First-principles data

[DFT (PBEsol)] ordered Mg0.2Cd0.6Zn0.2Te (No. 8), tellurium-site bismuth (Bi_Te) (next to 1 Cd and 3 Mg), 1 in every 15 substituted (remark: doubtful: the moment doesn't fit the electron count, so bands are partly filled on this k-mesh): total magnetic moment per cell = 0.556 μB, maximum local spin moment = 0.127 μB
[DFT-LDA] Cd3Hg3S2Se4 (No. 156), neutral vacancy on the mercury sublattice (V_Hg) (site 1 of 3), supercell of 36 atoms (remark: doubtful: the moment doesn't fit the electron count, so bands are partly filled on this k-mesh): total magnetic moment per cell = 0.877 μB, maximum local spin moment = 0.160 μB
[r2SCAN meta-GGA] ordered Hf0.5Zr0.5Br4 (No. 3), neutral vacancy on the bromine sublattice (V_Br) (site 2 of 4), supercell of 30 atoms: total magnetic moment per cell = 1 μB, maximum local spin moment = 0.358 μB
[DFT (PBE)] ordered KBr0.5Cl0.5 (No. 123), neutral vacancy on the bromine sublattice (V_Br), supercell of 32 atoms: total magnetic moment per cell = 0.999 μB, maximum local spin moment = 0.119 μB
[r2SCAN meta-GGA] ordered Na3OBr0.5Cl0.5 (No. 225), chlorine-site selenium (Se_Cl), 1 in every 4 substituted: total magnetic moment per cell = 1 μB, maximum local spin moment = 0.137 μB
[DFT (PBE)] calcite-type ScBO3 (R-3c), N substituting for O, 8.33% N: total magnetic moment per cell = 1 μB, maximum local spin moment = 0.403 μB
[r2SCAN meta-GGA] alpha-quartz BeF2, fluorine-site oxygen (O_F), doped with 16.7% oxygen: total magnetic moment per cell = 1 μB, maximum local spin moment = 0.748 μB
[DFT (PBEsol)] KLiTe (P4/nmm), Co substituting for Li, under +1.5% of biaxial strain in the (001) plane, 12.5% Co: total magnetic moment per cell = 2 μB, maximum local spin moment = 1.726 μB
[r2SCAN meta-GGA] M'-YTaO4 (No. 13), oxygen-site nitrogen (N_O) (3-fold site), doped with 6.25% nitrogen: total magnetic moment per cell = 1 μB, maximum local spin moment = 0.591 μB
[PBE+U] ordered Mg0.5Zn0.5O (No. 160), zinc-site nickel (Ni_Zn), 1 in every 7 substituted: total magnetic moment per cell = 2 μB, maximum local spin moment = 1.779 μB
[DFT (PBEsol)] NaBeSb (No. 194), beryllium-site boron (B_Be), -1.6% biaxial strain in the (0001) plane, 1/8 doping (remark: doubtful: the moment doesn't fit the electron count, so bands are partly filled on this k-mesh): total magnetic moment per cell = 0.778 μB, maximum local spin moment = 0.060 μB
[DFT (PBE)] Rb2TeSe4 (No. 12), tellurium-site niobium (Nb_Te), doped with 25% niobium: total magnetic moment per cell = 0.999 μB, maximum local spin moment = 0.699 μB
[DFT (PBEsol)] GeSi11 (No. 156), silicon-site aluminum (Al_Si) (site 3 of 11), 1 in every 44 substituted (remark: doubtful: the moment doesn't fit the electron count, so bands are partly filled on this k-mesh): total magnetic moment per cell = 0.554 μB, maximum local spin moment = 0.029 μB
[DFT (PBEsol)] ZrGeO4 (No. 119), zirconium-site niobium (Nb_Zr), 1 in every 5 substituted (remark: doubtful: the moment doesn't fit the electron count, so bands are partly filled on this k-mesh): total magnetic moment per cell = 0.778 μB, maximum local spin moment = 0.269 μB
[PBE+D3] MgCd2S2Se (Cm), neutral Mg vacancy, under -2.4% of biaxial strain in the (11-20) plane (on the ordered crystal's own axes), 24-atom cell (remark: doubtful: the moment doesn't fit the electron count, so bands are partly filled on this k-mesh): total magnetic moment per cell = 1.324 μB, maximum local spin moment = 0.295 μB
[DFT (PBE)] ordered Cd0.25Zn0.75Te (No. 156), neutral vacancy on the zinc sublattice (V_Zn) (site 2 of 3), supercell of 32 atoms: total magnetic moment per cell = 0.000 μB, maximum local spin moment = 0.000 μB
[PBE+D3(BJ)] Mg2SiO4 (No. 164), oxygen-site nitrogen (N_O) (site 2 of 2), doped with 3.12% nitrogen: total magnetic moment per cell = 1 μB, maximum local spin moment = 0.848 μB
[DFT (PBE)] HfSnSi2O8 (No. 119), silicon-site aluminum (Al_Si) (site 1 of 2), 1 in every 6 substituted (remark: doubtful): total magnetic moment per cell = 0.426 μB, maximum local spin moment = 0.040 μB
[HSE06 hybrid DFT] ordered In0.5Ga0.5As (No. 156), arsenic-site tin (Sn_As) (next to 1 Ga and 3 In), 1 in every 18 substituted (remark: doubtful): total magnetic moment per cell = 1 μB
[DFT (PBE)] thortveitite (Sc2Si2O7), neutral vacancy on the scandium sublattice (V_Sc), supercell of 33 atoms: total magnetic moment per cell = 3 μB, maximum local spin moment = 0.474 μB
[r2SCAN meta-GGA] ordered Sr2Au2As0.5P0.5Bi (No. 44), neutral vacancy on the bismuth sublattice (V_Bi), supercell of 24 atoms (remark: doubtful: the moment doesn't fit the electron count, so bands are partly filled on this k-mesh): total magnetic moment per cell = 0.777 μB, maximum local spin moment = 0.079 μB
[r2SCAN+D3(BJ)-ATM] ordered Ge0.5Si2.5N4 (No. 82), neutral interstitial nitrogen (N_i), supercell of 28 atoms: total magnetic moment per cell = 1 μB, maximum local spin moment = 0.205 μB
[r2SCAN meta-GGA] Ge2Si (No. 12), silicon-site manganese (Mn_Si) (next to 4 Ge), doped with 12.5% manganese: total magnetic moment per cell = 3.098 μB, maximum local spin moment = 3.665 μB
[DFT (PBEsol)] ordered Ga0.5Al0.5N (No. 156), neutral gallium-on-nitrogen antisite (Ga_N) (next to 3 Al and 1 Ga), supercell of 36 atoms: total magnetic moment per cell = 2 μB, maximum local spin moment = 0.234 μB